Simulation summary

ScBi3Se6 (P21/m), (010) surface, 6.0 Å film
functional: GGA-PBEsol
mean distance to the nearest neighbour: 2.631 Å
distance between the film's outermost nuclei: 6.403 Å
shortest distance between two atoms: 2.429 Å

Zr3S2Se4 (C2/m)
functional: TM
remark: doubtful
mean electron effective mass: 0.51 electron masses

Mg4IrPtSi2 (P-6m2), (11-20) surface, 8.4 Å film
functional: rMS-RPBEl
density of states within about 0.2 eV of the Fermi level: 0.286 states/eV per atom

Pd2Te3 (P-3m1), (10-10) facet, 3.5 Å slab
functional: GGA-PBEsol
work function: 4.51 eV